{"compound": "Y2SbTe (110) surface", "space_group": "P4/mmm", "system": "12.2-Å-thick slab", "method": "r2SCAN", "surface energy [J/m2]": 0.5}
{"compound": "CsRbVF2Br4", "space_group": "I-4m2", "method": "HSE06", "formation energy [eV/atom]": -2.1}
{"compound": "Sc2AuGa3 (11-20) surface", "space_group": "P3m1", "system": "10.8-Å-thick slab", "method": "r2SCAN", "mean distance to the nearest neighbour [Å]": 2.653, "distance between the film's outermost nuclei [Å]": 9.020, "shortest distance between two atoms [Å]": 2.550}
{"compound": "MnCoPd6", "space_group": "P4/mmm", "system": "point defect V_Pd^× (next to 4 Co and 8 Pd), 32-atom cell, chemical potentials of the pure elements", "method": "SevenNet-l3i5 (machine-learned potential)", "formation energy [eV]": 1.3}
{"compound": "LaZnSi (100) surface", "space_group": "I-4m2", "system": "4.2-Å-thick slab", "method": "r2SCAN+SOC", "electron affinity [eV]": 2.8}
{"compound": "KScS2", "space_group": "R-3m", "system": "(11-20) surface, 5.7 Å film", "method": "LDA", "ionization potential [eV]": 4.5}
{"compound": "Al6As5Sb", "space_group": "R3", "system": "point defect Sb_As^× (site 3 of 3), 48-atom cell, chemical potentials of the pure elements", "method": "HSE06", "remark": "doubtful: it includes the strain energy of another functional's geometry", "formation energy [eV]": 0.9}
{"compound": "CrPd4 (001) surface", "space_group": "I4/m", "system": "3.9-Å-thick slab", "method": "r2SCAN+rVV10", "remark": "not the ground state", "magnetic moment [μB/atom]": 0.7}
{"compound": "Ba2CuO3", "space_group": "Immm", "system": "P substituting for Cu, 20% P", "method": "r2SCAN", "lattice constant a [Å]": 3.894, "lattice constant b [Å]": 4.137, "lattice constant c [Å]": 13.51, "mean distance from the doped site to its 4 nearest neighbours [Å]": 1.542, "change in volume per atom [%]": 6.524}
{"compound": "CaMg5Ga2", "space_group": "Immm", "system": "point defect Ge_Ga, 1/6 substitution", "method": "LDA", "remark": "doubtful: it includes the strain energy of another functional's geometry", "substitution energy [eV]": -0.4}
{"compound": "TiPtPdAu (100) surface", "space_group": "I-4m2", "system": "7.9-Å-thick slab", "method": "PBEsol", "work function [eV]": 4.8}
{"compound": "CsCaSbBr6 (11-20) surface", "space_group": "P312", "system": "11.0-Å-thick slab", "method": "r2SCAN", "surface energy [J/m2]": 0.2}